Computed values

rev-vdW-DF2 run on SiC(CH3)(CHC(CH3)(O))(O) on a (100)-oriented Rh surface finished: intra-adsorbate C–H bond length = 1.16 Å, intra-adsorbate C–Si bond length = 2.16 Å